We ran rVV10 on a sheet of C₂N₂H₅Cl (Cmc2₁) (2 ML) and found that its cleaving energy is 0.4 J/m2.

When Be on the Sn site in A15 Ta₃Sn (Be doping level: 25%) is calculated with LAK (remark: doubtful: the average over energy may be far from the value at the Fermi level itself, and can even change the other way), the density of states within about 0.4 eV of the Fermi energy is 0.921 states/eV per atom.

When S on the O site (next to 2 Sb) in Ba₃AlSb₂O₉ (P3̄m1) (1 of 18 replaced) is calculated with mBEEF (remark: doubtful: it includes the strain energy of another functional's geometry), the substitution energy is 4.0 eV.

When MoIr (Pmma) is calculated with vdW-DF2, the density of states within about 0.4 eV of the Fermi energy is 0.701 states/eV per atom.